Simulation summary

We ran DFT (PBEsol) on an arsenic substitutional on oxygen (As_O) in corundum (Al₂O₃) (q = +5, As displaced from the lattice site on relaxation, similar to a vacancy–interstitial complex) (remark: its small supercell probably lowers the symmetry; rough, as an atom is too loosely held to be harmonic) and found that its longitudinal force constant between As and each of the 2 nearest O atoms neighboring it or its starting site is 25.0 eV/Å², its longitudinal force constant between As and each of the 2 nearest Al atoms neighboring it or its starting site is 3.0 eV/Å², its k_stretch(As–Al) for the 3rd closest Al to As among those adjacent to it or to its initial site is 4.0 eV/Å² and its As–Al bond-stretching force constant (4th closest Al atom among the neighbours of As and of its original site) is 3.9 eV/Å².